Computed values

orthorhombic Al4GaSb5 (space group Imm2, No. 44)
functional: r2SCAN
bulk modulus K: 55 GPa

hexagonal Sc4SiN3 (space group P63/mmc, No. 194)
functional: r2SCAN, with independent particles
Im(ñ) of the film at 365 nm: 1.47
film refractive index at 365 nm: 2.27

orthorhombic TiZn2ON2 (space group Cmc21, No. 36)
functional: HSE06
calculated energy gap: 3.69 eV

SiN2 (space group Pa-3)
functional: r2SCAN
remark: without LO-TO splitting
highest phonon wavenumber at q = 0 (without LO–TO splitting): 1019 cm⁻¹